First-principles data

Task: estimate the r²SCAN with spin–orbit coupling result for Sr2As6O11 in P1.
Answer: spin-orbit-induced spin splitting in the valence band 0.00 meV and conduction-electron spin splitting 0.00 meV

Task: estimate the r²SCAN with spin–orbit coupling result for BaSr₂WN₄ in Pbca.
Answer: spin-orbit-induced spin splitting in the valence band 0.00 meV, VB spin-splitting coefficient α 0.00 eV Å, conduction-electron spin splitting 0.00 meV and CB spin-splitting coefficient α 0.00 eV Å

Task: estimate the r²SCAN with spin–orbit coupling result for C₂₀H₂₂B₂N₂O₁₄ in P1̄.
Answer: spin-orbit-induced spin splitting in the valence band 0.00 meV, VB spin-splitting coefficient α 0.00 eV Å, conduction-electron spin splitting 0.00 meV and CB spin-splitting coefficient α 0.00 eV Å

Q: What does r²SCAN with spin–orbit coupling give for MgGaBO₄ in Cmcm?
A: The spin-orbit-induced spin splitting in the valence band is 0.00 meV, the VB spin-splitting coefficient α is 0.00 eV Å, the conduction-electron spin splitting is 0.00 meV and the CB spin-splitting coefficient α is 0.00 eV Å.

Q: What does r²SCAN with spin–orbit coupling give for orthorhombic FeS₂?
A: The spin-orbit-induced spin splitting in the valence band is 0.00 meV, the VB spin-splitting coefficient α is 0.00 eV Å, the conduction-electron spin splitting is 0.00 meV and the CB spin-splitting coefficient α is 0.00 eV Å.

Q: What does r²SCAN with spin–orbit coupling give for CsSrVSe₄ in P2₁/m?
A: The spin-orbit-induced spin splitting in the valence band is 0.00 meV, the VB spin-splitting coefficient α is 0.00 eV Å, the conduction-electron spin splitting is 0.00 meV and the CB spin-splitting coefficient α is 0.00 eV Å.

Q: What does r²SCAN with spin–orbit coupling give for Na₄ZnTeO₆ in C2?
A: The spin-orbit-induced spin splitting in the valence band is 9 meV and the conduction-electron spin splitting is 0.00 meV.

Q: What does r²SCAN with spin–orbit coupling give for Li₅NpO₆ in C2/m?
A: The spin-orbit-induced spin splitting in the valence band is 0.00 meV, the VB spin-splitting coefficient α is 0.00 eV Å, the conduction-electron spin splitting is 0.00 meV and the CB spin-splitting coefficient α is 0.00 eV Å.